Simulation summary

4Hb-tantalum diselenide, Ti substituting for Ta (site 2 of 2), 1 in 12 by rVV10 (remark: doubtful: the cells may be in different spin or electronic states, so their differences needn't come from the stated change) => lattice constant a 3.521 Å, lattice constant c 25.34 Å, change in volume per atom 0.398 %
Sc2 Se1 Si1 (Cmcm) by SevenNet-0 (machine-learned potential) => formation energy -1.2 eV per atom
Al1 As2 B3 N1 P1 (Amm2) by MACE-MPA-0 (machine-learned potential) => bulk modulus 133 GPa
S1 Se1 Ti1, 2D sheet by rev-vdW-DF2 => calculated band gap 0.0 eV
Ag2 Ga9 Mg3 (Immm), Li substituting for Ag, 16.7% Li by r²SCAN => density of states within about 0.4 eV of the Fermi level 0.270 states/eV per atom
Li2YO6I (R-3), (11-20) surface, 7.7 Å film by HSE06 => surface energy 1.5 J/m²
N1 Sn1 Y2 (R-3m) by MACE-MPA-0 (machine-learned potential) => volume 21 Å³ per atom
Mg2LaAu4Zn (R-3m), (11-20) surface, 6.8 Å film by HSE06 => density of states within about 0.2 eV of the Fermi level 0.521 states/eV per atom